Crystal, Symmetry, Method, Result
rhombohedral Co3 Si1 Y2, R-3m, r²SCAN, interband imaginary permittivity ε″ at 3 eV 13; interband imaginary permittivity ε″ at 5 eV 7.4
Sr2Ga2Al, C2/m, r²SCAN, interband imaginary permittivity ε″ at 0.5 eV 33; interband imaginary permittivity ε″ at 0.75 eV 30; interband imaginary permittivity ε″ at 1 eV 24; interband imaginary permittivity ε″ at 1.25 eV 18; interband imaginary permittivity ε″ at 1.5 eV 19; interband imaginary permittivity ε″ at 2 eV 13
tetragonal Ga11 Hf4 Zn1, P4mm, r²SCAN, interband imaginary permittivity ε″ at 0.5 eV 33; interband imaginary permittivity ε″ at 0.75 eV 26; interband imaginary permittivity ε″ at 1 eV 27; interband imaginary permittivity ε″ at 1.25 eV 31; interband imaginary permittivity ε″ at 1.5 eV 31; interband imaginary permittivity ε″ at 2 eV 36
tetragonal B4 Ho1, P4/mbm, r²SCAN, interband imaginary permittivity ε″ at 0.5 eV 52; interband imaginary permittivity ε″ at 0.75 eV 46; interband imaginary permittivity ε″ at 1 eV 28; interband imaginary permittivity ε″ at 1.25 eV 16; interband imaginary permittivity ε″ at 1.5 eV 9.9; interband imaginary permittivity ε″ at 2 eV 7.3
Sc2NiIrGa4, Amm2, r²SCAN, interband imaginary permittivity ε″ at 0.5 eV 64; interband imaginary permittivity ε″ at 0.75 eV 29; interband imaginary permittivity ε″ at 1 eV 23; interband imaginary permittivity ε″ at 1.25 eV 26; interband imaginary permittivity ε″ at 1.5 eV 22; interband imaginary permittivity ε″ at 2 eV 19
orthorhombic Ba1 Ga2 Ge2, Cmcm, r²SCAN, interband imaginary permittivity ε″ at 0.5 eV 15; interband imaginary permittivity ε″ at 0.75 eV 11; interband imaginary permittivity ε″ at 1 eV 11; interband imaginary permittivity ε″ at 1.25 eV 13; interband imaginary permittivity ε″ at 1.5 eV 20; interband imaginary permittivity ε″ at 2 eV 31
Y2NiGe, P21/m, r²SCAN, interband imaginary permittivity ε″ at 0.5 eV 25; interband imaginary permittivity ε″ at 0.75 eV 26; interband imaginary permittivity ε″ at 1 eV 38; interband imaginary permittivity ε″ at 1.25 eV 27; interband imaginary permittivity ε″ at 1.5 eV 22; interband imaginary permittivity ε″ at 2 eV 18
Y2MgRh4P3, P-4m2, r²SCAN, interband imaginary permittivity ε″ at 3 eV 13; interband imaginary permittivity ε″ at 5 eV 6.9
La4W3N10, I4/mmm, r²SCAN, interband imaginary permittivity ε″ at 3 eV 13; interband imaginary permittivity ε″ at 5 eV 6.6
orthorhombic B2 Ni6 Si1, Immm, r²SCAN, interband imaginary permittivity ε″ at 0.5 eV 102; interband imaginary permittivity ε″ at 0.75 eV 72; interband imaginary permittivity ε″ at 1 eV 43; interband imaginary permittivity ε″ at 1.25 eV 29; interband imaginary permittivity ε″ at 1.5 eV 24; interband imaginary permittivity ε″ at 2 eV 19
tetragonal Cu1 Ga10 La2, I4/mmm, r²SCAN, interband imaginary permittivity ε″ at 0.5 eV 69; interband imaginary permittivity ε″ at 0.75 eV 46; interband imaginary permittivity ε″ at 1 eV 41; interband imaginary permittivity ε″ at 1.25 eV 35; interband imaginary permittivity ε″ at 1.5 eV 36; interband imaginary permittivity ε″ at 2 eV 30
orthorhombic Ga1 Ni1 Sm1, Pnma, r²SCAN, interband imaginary permittivity ε″ at 3 eV 12; interband imaginary permittivity ε″ at 5 eV 6.8